The O atom (of those within 4 Å) whose 1s level changes most at an O vacancy (charge 0) in amorphous InGaZnO4 of low density (4.75 g/cm³) was studied in r2SCAN with half a core hole (remark: such values missed their lab check; a learned potential made the glass; some sites aren't minima in HSE06; some sites include a lasting rearrangement of the glass), where its onset energy E_onset of the O K absorption edge at 0.25 Mb (average of the 6 sites with a first coordination shell of 1 In, 1 Ga and 1 Zn, 1 eV broadening, calibrated against the measured ZnO peak) equals 531.08 eV, its mean O K-edge centroid energy for 32 sites (528–548 eV window, 1 eV broadening, calibrated against the experimental ZnO peak) equals 538.60 eV, its lowest of 32 site-resolved oxygen K-edge absorption centroids (taken from 528 to 548 eV, spectra broadened by 1 eV and calibrated to the experimental ZnO peak) equals 538.07 eV, its O K-edge absorption centroid (528–548 eV, 1 eV broadening, calibrated to the measured ZnO peak, maximum over 32 sites) equals 539.23 eV, its site-to-site scatter of the normalized first moment of the O K-edge absorption spectrum (1σ, 32 sites) equals 0.26 eV and its centre of gravity of the oxygen K-edge absorption spectrum in the range 528–548 eV (broadened by 1 eV, calibrated to the experimental ZnO peak), mean for the 5 sites with 2 In and 1 Ga nearest neighbours equals 538.75 eV.

Within LAK with a full core hole on r2SCAN geometries, an O atom (neighbours Ga at 1.82 Å (which has 4 O), Zn at 1.91 Å (4 O), Ga at 1.92 Å (5 O)) in amorphous Ga-Zn mixed oxide with a molar Ga-to-Zn ratio of 5:1 (defect-free, melt-quenched sample 4, broadened by 1 eV, energy scale aligned to the experimental peak of ZnO) (remark: such values missed their lab check; a learned potential made the glass) is found to have an O K-edge absorption threshold (taken at a cross-section of 0.25 Mb) of 532.63 eV, an E_centroid (O K-edge XAS, 528–548 eV) of 539.13 eV, an O K-edge XANES peak energy (peak 1 of 4) of 535.1 eV, an O K-edge NEXAFS peak energy (2nd peak out of 4) of 539.6 eV, a hν at O K-edge XAS peak 3 of 4 of 541.7 eV and a X-ray absorption peak energy Ep (O K edge, 4th of 4 peaks) of 545.9 eV.

Within LAK with a full core hole on r2SCAN geometries, an O atom (neighbours Ga at 1.87 Å (which has 4 O), Zn at 1.89 Å (3 O), Zn at 1.99 Å (4 O), Zn at 2.37 Å (4 O); 2.66 Å from the defect) at an O vacancy (charge +2; the missing O was bonded to 1 Ga and 2 Zn; nearest metals Zn at 2.2 Å, Zn at 2.3 Å, Ga at 2.7 Å, Ga at 3.1 Å and Zn at 3.3 Å) in amorphous Ga-Zn mixed oxide with a molar Ga-to-Zn ratio of 1:5 (broadened by 1 eV, energy scale aligned to the experimental peak of ZnO) (remark: such values missed their lab check; a learned potential made the glass; includes a lasting rearrangement of the glass) is found to have an O K-edge absorption threshold (taken at a cross-section of 0.25 Mb) of 532.01 eV, an E_centroid (O K-edge XAS, 528–548 eV) of 538.79 eV, an O K-edge XANES peak energy (peak 1 of 2) of 534.5 eV and an O K-edge NEXAFS peak energy (2nd peak out of 2) of 542.5 eV.

An O atom (neighbours Ga at 1.84 Å (which has 4 O), Ga at 1.86 Å (4 O), Zn at 1.91 Å (4 O)) in amorphous Ga-Zn mixed oxide with a molar Ga-to-Zn ratio of 2:1 (defect-free, melt-quenched sample 1, broadened by 1 eV, energy scale aligned to the experimental peak of ZnO) was studied in r2SCAN with a full core hole (remark: such values missed their lab check; a learned potential made the glass), where its O K-edge absorption threshold (taken at a cross-section of 0.25 Mb) equals 533.00 eV, its E_centroid (O K-edge XAS, 528–548 eV) equals 538.60 eV and its O K-edge absorption peak energy (single peak) equals 536.4 eV.

An O atom (neighbours Ga at 1.82 Å (which has 4 O), Ga at 1.86 Å (5 O), Ga at 2.10 Å (5 O); 2.21 Å from the defect) at an O vacancy (charge +2; the missing O was bonded to 3 Ga; nearest metals Ga at 2.0 Å, Ga at 2.0 Å, Ga at 2.3 Å, Ga at 2.8 Å and Ga at 3.0 Å) in amorphous In-Ga mixed oxide with a molar In-to-Ga ratio of 1:5 (broadened by 1 eV, energy scale aligned to the experimental peak of ZnO) was studied in r2SCAN with a full core hole (remark: such values missed their lab check; a learned potential made the glass), where its O K-edge absorption threshold (taken at a cross-section of 0.25 Mb) equals 531.86 eV, its E_centroid (O K-edge XAS, 528–548 eV) equals 539.13 eV, its O K-edge XANES peak energy (peak 1 of 3) equals 534.6 eV, its O K-edge NEXAFS peak energy (2nd peak out of 3) equals 538.8 eV and its hν at O K-edge XAS peak 3 of 3 equals 545.3 eV.

Within r2SCAN with a full core hole, an O atom (neighbours Ga at 1.84 Å (which has 4 O), Ga at 1.96 Å (5 O), Zn at 2.02 Å (4 O); 1.92 Å from the defect) at an O vacancy (charge +2; the missing O was bonded to 2 Ga and 1 Zn; nearest metals Ga at 1.9 Å, Ga at 2.0 Å, Zn at 2.2 Å, Zn at 3.1 Å and Ga at 3.2 Å) in amorphous Ga-Zn mixed oxide with a molar Ga-to-Zn ratio of 1:1 (broadened by 1 eV, energy scale aligned to the experimental peak of ZnO) (remark: such values missed their lab check; a learned potential made the glass) is found to have an O K-edge absorption threshold (taken at a cross-section of 0.25 Mb) of 532.16 eV, an E_centroid (O K-edge XAS, 528–548 eV) of 538.57 eV, an O K-edge XANES peak energy (peak 1 of 2) of 535.1 eV and an O K-edge NEXAFS peak energy (2nd peak out of 2) of 546.1 eV.

An O atom (neighbours Ga at 1.83 Å (which has 4 O), In at 2.10 Å (6 O), In at 2.20 Å (6 O)) in amorphous indium gallium zinc oxide with an atomic ratio of In:Ga:Zn = 3:2:1 (defect-free, melt-quenched sample 2, broadened by 1 eV, energy scale aligned to the experimental peak of ZnO) was studied in r2SCAN with a full core hole (remark: such values missed their lab check; a learned potential made the glass), where its O K-edge absorption threshold (taken at a cross-section of 0.25 Mb) equals 531.97 eV, its E_centroid (O K-edge XAS, 528–548 eV) equals 538.14 eV, its O K-edge XANES peak energy (peak 1 of 3) equals 534.0 eV, its O K-edge NEXAFS peak energy (2nd peak out of 3) equals 538.2 eV and its hν at O K-edge XAS peak 3 of 3 equals 541.1 eV.

Within r2SCAN with a full core hole, an O atom (neighbours Ga at 1.88 Å (which has 5 O), Ga at 2.08 Å (5 O), In at 2.17 Å (5 O), In at 2.34 Å (5 O); 1.56 Å from the defect) at an O vacancy (charge +2; the missing O was bonded to 2 In and 1 Ga; nearest metals Ga at 2.0 Å, In at 2.1 Å, In at 2.5 Å, In at 3.0 Å and In at 3.2 Å) in amorphous In-Ga mixed oxide with a molar In-to-Ga ratio of 1:2 (broadened by 1 eV, energy scale aligned to the experimental peak of ZnO) (remark: such values missed their lab check; a learned potential made the glass) is found to have an O K-edge absorption threshold (taken at a cross-section of 0.25 Mb) of 532.28 eV, an E_centroid (O K-edge XAS, 528–548 eV) of 538.45 eV, an O K-edge XANES peak energy (peak 1 of 3) of 535.2 eV, an O K-edge NEXAFS peak energy (2nd peak out of 3) of 538.7 eV and a hν at O K-edge XAS peak 3 of 3 of 544.8 eV.

Within LAK with a full core hole on r2SCAN geometries, an O atom (neighbours Ga at 1.82 Å (which has 4 O), Ga at 1.94 Å (5 O), Ga at 1.98 Å (6 O); 2.28 Å from the defect) at an O vacancy (charge +2; the missing O was bonded to 3 Ga; nearest metals Ga at 2.1 Å, Ga at 2.1 Å, Ga at 2.2 Å, Ga at 3.1 Å and Ga at 3.1 Å) in amorphous Ga2O3 (1 eV broadening, energy scale calibrated to ZnO's measured peak) (remark: such values missed their lab check; a learned potential made the glass) is found to have an O K-edge absorption threshold (taken at a cross-section of 0.25 Mb) of 532.77 eV, an E_centroid (O K-edge XAS, 528–548 eV) of 538.94 eV, an O K-edge XANES peak energy (peak 1 of 4) of 533.8 eV, an O K-edge NEXAFS peak energy (2nd peak out of 4) of 536.4 eV, a hν at O K-edge XAS peak 3 of 4 of 540.0 eV and a X-ray absorption peak energy Ep (O K edge, 4th of 4 peaks) of 543.0 eV.

An O atom (neighbours Ga at 1.83 Å (which has 4 O), Ga at 1.87 Å (5 O), Ga at 1.97 Å (6 O)) in amorphous indium gallium zinc oxide with an atomic ratio of In:Ga:Zn = 1:4:1 (defect-free, melt-quenched sample 2, broadened by 1 eV, energy scale aligned to the experimental peak of ZnO) was studied in LAK with a full core hole on r2SCAN geometries (remark: such values missed their lab check; a learned potential made the glass), where its O K-edge absorption threshold (taken at a cross-section of 0.25 Mb) equals 532.87 eV, its E_centroid (O K-edge XAS, 528–548 eV) equals 539.06 eV, its O K-edge XANES peak energy (peak 1 of 4) equals 534.4 eV, its O K-edge NEXAFS peak energy (2nd peak out of 4) equals 537.7 eV, its hν at O K-edge XAS peak 3 of 4 equals 540.4 eV and its X-ray absorption peak energy Ep (O K edge, 4th of 4 peaks) equals 544.5 eV.

Within r2SCAN with half a core hole, an O atom (neighbours Zn at 2.01 Å (which has 4 O), Zn at 2.02 Å (4 O), In at 2.17 Å (5 O), In at 2.36 Å (5 O); 2.58 Å from the defect) at an O vacancy (charge +2; the missing O was bonded to 2 In and 2 Zn; nearest metals In at 2.4 Å, In at 2.5 Å, Zn at 2.5 Å, Zn at 2.9 Å and Zn at 2.9 Å) in amorphous In-Zn mixed oxide with a molar In-to-Zn ratio of 1:3 (broadened by 1 eV, energy scale aligned to the experimental peak of ZnO) (remark: such values missed their lab check; a learned potential made the glass) is found to have an O K-edge absorption threshold (taken at a cross-section of 0.25 Mb) of 531.33 eV, an E_centroid (O K-edge XAS, 528–548 eV) of 538.07 eV, an O K-edge XANES peak energy (peak 1 of 3) of 534.2 eV, an O K-edge NEXAFS peak energy (2nd peak out of 3) of 537.1 eV and a hν at O K-edge XAS peak 3 of 3 of 543.8 eV.

An O atom (neighbours Ga at 1.91 Å (which has 4 O), Ga at 1.92 Å (4 O), In at 2.24 Å (6 O), In at 2.26 Å (6 O)) in amorphous In-Ga mixed oxide with a molar In-to-Ga ratio of 2:1 (defect-free, melt-quenched sample 1, broadened by 1 eV, energy scale aligned to the experimental peak of ZnO) was studied in r2SCAN with half a core hole (remark: such values missed their lab check; a learned potential made the glass), where its O K-edge absorption threshold (taken at a cross-section of 0.25 Mb) equals 532.84 eV, its E_centroid (O K-edge XAS, 528–548 eV) equals 538.91 eV, its O K-edge XANES peak energy (peak 1 of 3) equals 534.9 eV, its O K-edge NEXAFS peak energy (2nd peak out of 3) equals 536.7 eV and its hν at O K-edge XAS peak 3 of 3 equals 545.5 eV.